Computed values

crystal; system; functional; remark; Bader charge of the molecule [e]; share of the free molecule's spin that stays on it; bond length in the molecule [Å]; largest displacement of an atom of the glass [Å]; strain energy of the glass [eV]
amorphous SiO2 of low density; one triplet O2 molecule, at one cell's bottleneck, in a ring of 8 Si and 8 O atoms, centred 2.37 Å from the nearest atom of the undisturbed glass, closest contact O to O 2.59 Å, at the transition state; r2SCAN+rVV10; "the glass is a bond-switching model; the search can miss sites where the gas takes an electron or reacts"; -0.03; 0.99; 1.226; 0.34; 0.17